Simulation summary

| Crystal | Space group | Case | Functional | Remark | Substitution energy [eV] |
|---|---|---|---|---|---|
| delafossite ScCuO2 | R-3m | iron substituting for copper, substitution level 1/7 | r2SCAN+rVV10 | doubtful: the run may have ended in a false, metastable or unconverged electronic or spin state | 0.77 |
| L10 CoPt | - | silicon substituting for platinum, substitution level 1/16 | r2SCAN+rVV10 | - | -0.24 |
| V4Cr3Ir | P4/mmm | hafnium substituting for vanadium, substitution level 1/16 | PET-OMAD-S (machine-learned potential) | - | 0.92 |
| Au5Cu4Al | P4/mmm | cadmium substituting for gold (next to 2 Au and 8 Cu), substitution level 1/20 | r2SCAN meta-GGA | - | 0.06 |
| NaTlCdTe2 | C2/m | bismuth substituting for cadmium, substitution level 1/6 | HSE06 hybrid DFT | doubtful: it includes the strain energy of another functional's geometry | 1.87 |
| AlBAs2 | P-4m2 | P substituting for As (next to 2 Al and 2 B), 1 in 16 | r2SCAN+D3(BJ)-ATM+SOC | - | -0.36 |
| TlNbOF4 | C2 | zirconium substituting for niobium, substitution level 1/4 | r2SCAN meta-GGA | doubtful: it includes the strain energy of another functional's geometry | 0.68 |
| Mg5Zn | Pmmm | aluminum substituting for zinc, substitution level 1/12 | optB88-vdW | doubtful: it includes the strain energy of another functional's geometry | 0.20 |
| MoRu4Al3 | I4/mmm | Cu substituting for Ru, 1 in 16 | r2SCAN meta-GGA | doubtful | 0.87 |
| stannite Cu2HgSnSe4 | - | tantalum substituting for tin, substitution level 1/4 | rMS-RPBEl | doubtful: it includes the strain energy of another functional's geometry | 0.17 |
| La2Pt5Zn5 | Pmmm | Ag substituting for Pt (next to 6 Zn), 1 in 10 | r2SCAN meta-GGA | - | 1.24 |
| AgTl2I3 | R-3 | chlorine substituting for iodine (1-fold site), substitution level 1/18 | r2SCAN meta-GGA | - | -0.41 |
| NbAu2 | P6/mmm | lead substituting for gold, substitution level 1/18 | DFT (PBEsol) | doubtful | 2.19 |
| SrRh2SiGe | Cmme | antimony substituting for silicon, substitution level 1/6 | DFT (PBEsol) | - | 0.74 |
| perovskite LaZrNO2 | - | sulfur substituting for nitrogen, substitution level 1/8 | r2SCAN meta-GGA | doubtful | 0.78 |
| ordered Si1.5Ge0.5C | P1 | phosphorus substituting for silicon (site 1 of 6), substitution level 1/12 | PET-OMat-S (machine-learned potential) | - | 1.34 |